DFT results

monoclinic GdNaI4 in P2/c / r2SCAN / energy of formation -1.55 eV per atom
trigonal GeAs4Te7(10-12) surface in P-3m1 / r²SCAN+rVV10 / surface energy 0.38 J/m²
GdB2 in P6/mmm / r2SCAN / energy of formation -0.52 eV per atom
WC-type ruthenium monoboride(11-21) surface / r²SCAN+rVV10 / work function 4.56 eV
In2Ru2O7 in Fd-3m / r2SCAN / volume 11.3 Å³ per atom
orthorhombic Cd2PdY(1 1 3) surface in Cmcm / r2SCAN / work function 4.00 eV
orthorhombic Ga5AuCa2 in Cmcm / RPBE (remark: −0.12 eV on another face) / adsorption energy of H by RPBE 0.20 eV
orthorhombic GaRhY(1 0 1) surface in Pnma / r2SCAN / work function 3.07 eV
orthorhombic Sn2CuCoSc2 in Pmc2_1 / r2SCAN / density 6.62 g/cm³ / energy above competing phases 67 meV/atom / cohesive energy 4.34 eV/atom / states at Fermi level 0.27 per eV per atom
tetragonal VHfGe in P4/nmm / PBEsol / bulk modulus 168 GPa
hexagonal MnCa6N5 in P6_3/mcm / r2SCAN / computed band gap 1.32 eV
Ti2SiC MAX phase, helium at an interstitial site / r2SCAN / binding energy of one added He atom -3.09 eV / volume that one added He atom takes up 8.7 Å³ / change of the cell's net moment with one He atom added 0.00 μB
trigonal Hf5K4O12 in P-3m1 / PBE0 / band gap by PBE0 5.46 eV
triclinic Sn6TiLa17O36 in P1 / r2SCAN (remark: the magnetic order is undecided) / net moment 0.02 μB per atom
SrGeSe2 in P21/c / HSE06 / net moment 0.00 μB per atom
orthorhombic ZnSr2P2 in Ibam / r2SCAN / energy of formation -1.12 eV per atom